According to r2SCAN meta-GGA, one extra H2O molecule (intact or dissociated into two OH groups) in amorphous In-Ga-Zn-O (In:Ga:Zn = 3:1:1) (at a site beside a void where it rests at charge 0 as two hydroxyls, with O bonded to In at 2.15 Å, In at 2.19 Å, In at 2.23 Å, and O bonded to Ga at 2.14 Å, In at 2.25 Å, In at 2.32 Å, Fermi level at the conduction band minimum, against water vapour) (remark: a learned potential made the glass; not checked against measurements, and a related check on crystals missed; without dispersion; one site in one model) has a formation energy (charge 0) of -1.34 eV.
According to HSE06 hybrid DFT, an N vacancy near the interface of Si3N4 deposited on the polar faces of Al0.25Ga0.75N (Si3N4/Al0.25Ga0.75N interface #2 (N-polar, (000-1)), 1.4 Å on the amorphous Si3N4 side, bonded to 3 Si, EF at the valence-band top of Al0.25Ga0.75N, N2 molecules as reference) (remark: one site in one model; not checked against measurements) has a formation energy (charge +1) of -0.22 eV and a formation energy (charge 0) of 3.31 eV.
According to r2SCAN+rVV10//rev-vdW-DF2, SiF3 on Si-terminated tetragonal WSi2(112) (remark: the same calculation in rev-vdW-DF2 missed its lab check) has a formation energy (against HF(g), SiH4(g) and H2(g)) of -4.99 eV.
At the r2SCAN meta-GGA level, Cl occupying the oxygen site in amorphous 1:3:2 In-Ga-Zn oxide (O site, pre-defect bonds 1.84/1.85 Å to Ga and 1.99 Å to Zn, EF = EC, vs. ½Cl2 and ½O2) (remark: a learned potential made the glass; not checked against measurements; one site in one model) shows a formation energy (charge +1) of 1.91 eV.